Calculated properties

[DFT-r2SCAN] Ni5O4(AsO4)2 (C2/m): energy lowering from the most stable collinear to a non-collinear spin structure = 0.0 meV per magnetic atom, non-collinear energy gain ΔE at fixed cell and atomic positions = 0.0 meV per magnetic atom, noncoplanar energy gain ΔE vs. the lowest collinear or coplanar spin arrangement = 0.0 meV per magnetic atom, energy lowering from the trial's own spin structure to the most stable one found, whether collinear or non-collinear = 0.0 meV per magnetic atom, net moment per magnetic atom from an unconstrained noncollinear calculation = 0.00 μB, μ₀M (noncollinearity allowed) = 0.00 T
[DFT-r2SCAN] Sc₂Mn₃Ir (C2/m): energy lowering from the most stable collinear to a non-collinear spin structure = 0.0 meV per magnetic atom, non-collinear energy gain ΔE at fixed cell and atomic positions = 0.0 meV per magnetic atom, noncoplanar energy gain ΔE vs. the lowest collinear or coplanar spin arrangement = 0.0 meV per magnetic atom, energy lowering from the trial's own spin structure to the most stable one found, whether collinear or non-collinear = 0.0 meV per magnetic atom, net moment per magnetic atom from an unconstrained noncollinear calculation = 0.78 μB, μ₀M (noncollinearity allowed) = 0.28 T
[DFT-r2SCAN] ScMnGe (P-62m): energy lowering from the most stable collinear to a non-collinear spin structure = 0.0 meV per magnetic atom, non-collinear energy gain ΔE at fixed cell and atomic positions = 0.0 meV per magnetic atom, noncoplanar energy gain ΔE vs. the lowest collinear or coplanar spin arrangement = 0.0 meV per magnetic atom, energy lowering from the trial's own spin structure to the most stable one found, whether collinear or non-collinear = 0.0 meV per magnetic atom, net moment per magnetic atom from an unconstrained noncollinear calculation = 0.00 μB, μ₀M (noncollinearity allowed) = 0.00 T
[DFT-r2SCAN] MnCu5 (C2/m): energy lowering from the most stable collinear to a non-collinear spin structure = 0.0 meV per magnetic atom, non-collinear energy gain ΔE at fixed cell and atomic positions = 0.0 meV per magnetic atom, noncoplanar energy gain ΔE vs. the lowest collinear or coplanar spin arrangement = 0.0 meV per magnetic atom, energy lowering from the trial's own spin structure to the most stable one found, whether collinear or non-collinear = 0.0 meV per magnetic atom, net moment per magnetic atom from an unconstrained noncollinear calculation = 4.12 μB, μ₀M (noncollinearity allowed) = 0.67 T
[DFT-r2SCAN] Ni2In-type MnNiGe: energy lowering from the most stable collinear to a non-collinear spin structure = 0.0 meV per magnetic atom, non-collinear energy gain ΔE at fixed cell and atomic positions = 0.0 meV per magnetic atom, noncoplanar energy gain ΔE vs. the lowest collinear or coplanar spin arrangement = 0.0 meV per magnetic atom, energy lowering from the trial's own spin structure to the most stable one found, whether collinear or non-collinear = 0.0 meV per magnetic atom, net moment per magnetic atom from an unconstrained noncollinear calculation = 0.00 μB, μ₀M (noncollinearity allowed) = 0.00 T